Computed values

Q: What does DD-RSH-CAM give for a F interstitial defect (F_i) in molybdenite (MoS2) (P63/mmc, no. 194)?
A: The F–S nearest-neighbour bond length for charge +1 is 1.53 Å.